[r2SCAN with spin–orbit coupling] Hg4TeSe2S (I-42m, no. 121), holes (remark: The undoped crystal's own electrons and holes change the coefficient by 10 μV/K or more up to 10¹⁹ per cm³ at 300 K, up to 10²⁰ at 600 K and up to 10²⁰ at 900 K, and the second set's often at heavier doping and lower temperature too. Those values, of which some even have their sign reversed, hang on the gap, and on giving electrons and holes the same relaxation time. r2SCAN usually makes a gap too narrow. HSE06 gives these bands a gap of 0.03 eV): highest power factor over relaxation time (with a coefficient of at least 100 microvolt per K, 300 K) = 5.4 ×10¹⁰ W/(m K² s), highest power factor over relaxation time (with a coefficient of at least 100 microvolt per K, 600 K) = 24 ×10¹⁰ W/(m K² s)
[HSE06 with spin–orbit coupling] K2Zr(IO3)6 (R-3, no. 148), electrons as charge carriers: highest power factor over relaxation time (300 K) = 9.4 ×10¹⁰ W/(m K² s), highest power factor over relaxation time (600 K) = 12 ×10¹⁰ W/(m K² s), highest power factor over relaxation time (900 K) = 13 ×10¹⁰ W/(m K² s)
[r2SCAN with spin–orbit coupling] PbAlO(BO3) (Pnma), electrons: highest power factor over relaxation time (300 K) = 16 ×10¹⁰ W/(m K² s), highest power factor over relaxation time (600 K) = 30 ×10¹⁰ W/(m K² s), highest power factor over relaxation time (900 K) = 40 ×10¹⁰ W/(m K² s)
[r2SCAN with spin–orbit coupling] AgCuHgGeSe4 (I-4), holes (remark: The undoped crystal's own electrons and holes change the coefficient by 10 μV/K or more up to 10¹⁹ per cm³ at 300 K, up to 10²⁰ at 600 K and up to 10²⁰ at 900 K, and the second set's often at heavier doping and lower temperature too. Those values, of which some even have their sign reversed, hang on the gap, and on giving electrons and holes the same relaxation time. r2SCAN can close a real gap): highest power factor over relaxation time (with a coefficient of at least 100 microvolt per K, 300 K) = 12 ×10¹⁰ W/(m K² s)
[r2SCAN with spin–orbit coupling] Zn2InSbO6 (R3, no. 146), electrons as charge carriers: highest power factor over relaxation time (300 K) = 2.0 ×10¹⁰ W/(m K² s), highest power factor over relaxation time (600 K) = 5.4 ×10¹⁰ W/(m K² s), highest power factor over relaxation time (900 K) = 9.8 ×10¹⁰ W/(m K² s)
[r2SCAN with spin–orbit coupling] Na3Sn2ClF6 (R-3c, no. 167), electrons as charge carriers: highest power factor over relaxation time (300 K) = 16 ×10¹⁰ W/(m K² s), highest power factor over relaxation time (600 K) = 33 ×10¹⁰ W/(m K² s), highest power factor over relaxation time (900 K) = 49 ×10¹⁰ W/(m K² s)
[HSE06 with spin–orbit coupling] Sr(ClO4)2·4H2O (P-1, no. 2), holes (remark: The holes are so heavy that they may hop rather than move in bands, which the calculation assumes): highest power factor over relaxation time (300 K) = 3.6 ×10¹⁰ W/(m K² s), highest power factor over relaxation time (600 K) = 3.6 ×10¹⁰ W/(m K² s), highest power factor over relaxation time (900 K) = 3.4 ×10¹⁰ W/(m K² s)
[HSE] λ-PrBO3, electrons as charge carriers: highest power factor over relaxation time (300 K) = 14 ×10¹⁰ W/(m K² s), highest power factor over relaxation time (600 K) = 27 ×10¹⁰ W/(m K² s), highest power factor over relaxation time (900 K) = 34 ×10¹⁰ W/(m K² s)